Simulation summary

Crystal	System	Functional	Remark	Result
one helium atom on free-standing single-layer hexagonal BN containing a single nitrogen vacancy	the relaxed defect's two sides differ, and one is called the upper, in its physisorption well on the upper side	r2SCAN+rVV10	-	net spin moment 1 μB
an O vacancy near the interface of HfO2/SiO2 on Si(001)	2.2 Å into the amorphous SiO2 from interface 1, the upper (001) face of Si against SiO2, at a site bonded to 2 Si	HSE06	one site in one model	net spin moment (charge state +1) 1 μB; shortest distance across the vacancy, Si-Si (charge state +1) 2.93 Å; largest Hirshfeld spin of one atom, on Si (charge state +1) 0.61 μB
interstitial H near the interface of SiO₂ with the polar 4H-SiC faces, (0001) and (000-1)	1.6 Å into the amorphous SiO2 from interface 1, the Si face, (0001), of 4H-SiC against SiO2, bonded to 1 O at charge +1, bonded to 1 Si at charge -1	HSE06	one site in one model; the H stays a proton, with its electrons on the stack's own atoms	net spin moment (charge state 0) 1 μB; length of the H atom's shortest bond, to O (charge state 0) 0.988 Å; intrinsic atomic orbital (IAO) charge of the H atom (charge state 0) 0.41 e; largest Hirshfeld spin of one atom, on Si (charge state 0) 0.19 μB
interstitial H near the interface of SiO2 on Si0.75Ge0.25(001) strained to Si	0.9 Å into the Si0.75Ge0.25 from interface 2, bonded to 2 Si at charge +1, bonded to 1 Si at charge -1	HSE06	one site in one model	net spin moment (charge state +1) 0.00 μB; length of the H atom's shortest bond, to Si (charge state +1) 1.6 Å; intrinsic atomic orbital (IAO) charge of the H atom (charge state +1) -0.17 e
Si vacancy near the interface of HfO2/SiO2 on Si0.75Ge0.25(001) strained to Si	1.7 Å into the Si0.75Ge0.25 from interface 1, the upper (001) face of Si0.75Ge0.25 against SiO2, at a site bonded to 1 Ge + 3 Si	HSE06	one site in one model	net spin moment (charge state -4) 0.00 μB; shortest distance across the vacancy, Si-Si (charge state -4) 3.25 Å
an O vacancy with added H near the interface of amorphous HfO2 on amorphous InGa3Zn2O8	0.7 Å into the amorphous InGa3Zn2O8 from interface 2	HSE06	one site in one model; the passivant doesn't stay bonded at the defect; its depth differs with its charge	net spin moment (charge state +3) 0.00 μB; length of the H atom's shortest bond, to O (charge state +3) 0.960 Å; intrinsic atomic orbital (IAO) charge of the H atom (charge state +3) 0.37 e
N dangling bond (backed by two Ga and one Al) with added H near the interface of SiO2 on the polar faces of Al0.25Ga0.75N	distance from interface 2 1.1 Å, within Al₀.₂₅Ga₀.₇₅N, (000-1) N-face in contact with SiO₂	HSE06	one site in one model	net spin moment (charge state 0) 0.00 μB
SiO₂ on a Si(001) substrate	Si dangling bond (backed by three Si, a model of the Pb1 centre) with added O near the interface, 0.7 Å on the silicon side of interface no. 2	HSE06	one site in one model; the passivant also bonds to other atoms; the defect moves or rebonds away from this site	net spin moment (charge state +1) 0.00 μB; length of the O atom's shortest bond, to Si (charge state +1) 1.595 Å; intrinsic atomic orbital (IAO) charge of the O atom (charge state +1) -0.85 e
interstitial H near the interface of pseudomorphic Si0.5Ge0.5 on Si(001)	1.4 Å into the Si from interface 1, bonded to 2 Si at charge +1, bonded to 1 Si at charge -1	HSE06	one site in one model	net spin moment (charge state 0) 1 μB; length of the H atom's shortest bond, to Si (charge state 0) 1.612 Å; intrinsic atomic orbital (IAO) charge of the H atom (charge state 0) -0.11 e; largest Hirshfeld spin of one atom, on Si (charge state 0) 0.19 μB
Ga vacancy containing 2 extra H near the interface of an amorphous SiO₂ film on amorphous InGaZnO₄	in the amorphous InGaZnO₄, 2.6 Å away from interface 1	HSE06	one site in one model	net spin moment (charge state +4) 1 μB; largest Hirshfeld spin of one atom, on O (charge state +4) 0.41 μB
single S atom on freestanding graphene with one N-substituted nanopore (six-carbon ring removed, all 6 rim C atoms replaced)	at its landing spot on the sheet	rev-vdW-DF2 on r2SCAN+rVV10 geometries	the spin state depends on the k-mesh	net spin moment 1.52 μB
Si dangling bond (backed by three N) with added S near the interface of SiO2 on Si3N4	in the amorphous Si₃N₄, 2.0 Å away from interface 1	HSE06	one site in one model	net spin moment (charge state -1) 0.00 μB; length of the S atom's shortest bond, to Si (charge state -1) 2.01 Å; intrinsic atomic orbital (IAO) charge of the S atom (charge state -1) -0.72 e
S vacancy in free-standing monolayer 2H-MoS₂ under 2% biaxial tensile strain	-	HSE06	such sites, shapes and spins missed their lab check	net spin moment (charge +1) 1 μB; net spin moment (charge 0) 0.0 μB
vacant O site near the boundary between non-crystalline Al₂O₃ and non-crystalline InGa₃Zn₂O₈	at a depth of 1.1 Å in amorphous InGa₃Zn₂O₈ from interface 1, with 2 Ga and 1 In nearest neighbors	HSE06	one site in one model	net spin moment (charge state 0) 0.00 μB; shortest distance across the vacancy, Ga-Ga (charge state 0) 3.18 Å
near-interface H interstitial in GeO₂/Ge(001)	3.7 Å from interface 1 in a-GeO₂, bonded to 1 O for q = +1 and to 1 O for q = -1	HSE06	one site in one model	net spin moment (charge state +1) 0.00 μB; length of the H atom's shortest bond, to O (charge state +1) 0.989 Å; intrinsic atomic orbital (IAO) charge of the H atom (charge state +1) 0.41 e
one N atom on unsupported pristine monolayer MoS₂ in the 1H phase	permeation TS	HSE06-D3(BJ) on r2SCAN+rVV10 geometries	bonds of the sheet break open	net spin moment 1 μB; computed gap between the filled and empty levels at Γ (in a periodic sheet of 81 atoms) 1.43 eV
substitutional In on the Mo site in freestanding 2H-MoTe₂ monolayer	-	HSE06	the spin is unsure; may be a broken-symmetry spin state; such sites, shapes and spins missed their lab check	net spin moment (charge -1) 2 μB
O vacancy with added N near the amorphous Al₂O₃/amorphous In₃GaZn₂O₈ interface	in the amorphous Al₂O₃, 5.2 Å away from interface 1	HSE06	one site in one model	net spin moment (charge state -1) 0.00 μB; length of the N atom's shortest bond, to Al (charge state -1) 1.801 Å; intrinsic atomic orbital (IAO) charge of the N atom (charge state -1) -1.16 e
O vacancy with added N near the amorphous Al₂O₃/amorphous InGaZnO₄ interface	in the amorphous Al₂O₃, 0.6 Å away from interface 1	HSE06	one site in one model	net spin moment (charge state +3) 0.00 μB; length of the N atom's shortest bond, to O (charge state +3) 1.207 Å; intrinsic atomic orbital (IAO) charge of the N atom (charge state +3) -0.05 e
interstitial hydrogen near the interface between amorphous HfO₂ and the underlying amorphous SiO₂	distance to interface 2 = 4.0 Å, in a-HfO₂, CN(O) = 1 at q = +1, CN(Hf) = 3 at q = -1	HSE06	one site in one model; its depth differs with its charge	net spin moment (charge state -1) 0.00 μB; length of the H atom's shortest bond, to Hf (charge state -1) 1.903 Å; intrinsic atomic orbital (IAO) charge of the H atom (charge state -1) -0.25 e
N substituting for O, with H added, near the a-Al₂O₃/a-InGaZn₄O₇ interface	in the amorphous InGaZn₄O₇, 6.4 Å away from interface 1	HSE06	one site in one model	net spin moment (charge state 0) 0.00 μB
one molecule of O₂ on freestanding holey graphene with one carbon hexagon removed and the 6 C atoms bordering the hole exchanged for N	permeation TS	rev-vdW-DF2 on r2SCAN+rVV10 geometries	-	net spin moment 2 μB
an N vacancy near the interface of Si3N4 on the polar faces of Al0.25Ga0.75N	3.7 Å into the amorphous Si3N4 from interface 2, the N face, (000-1), of Al0.25Ga0.75N against Si3N4, at a site bonded to 3 Si	HSE06	one site in one model; the carrier is trapped on other atoms nearby	net spin moment (charge state 0) 1 μB; shortest distance across the vacancy, Si-Si (charge state 0) 2.25 Å; largest Hirshfeld spin of one atom, on N (charge state 0) 0.65 μB
P on S's site beside a vacancy of S across the layer in free-standing monolayer 2H-WS₂	-	HSE06	such sites, shapes and spins missed their lab check	net spin moment (charge +1) 0.0 μB; distance from the P atom to its nearest neighbour, W (charge +1) 2.28 Å; Bader charge of the P atom (charge +1) -0.65 e; net spin moment (charge 0) 1 μB; distance from the P atom to its nearest neighbour, W (charge 0) 2.35 Å; Bader charge of the P atom (charge 0) -0.59 e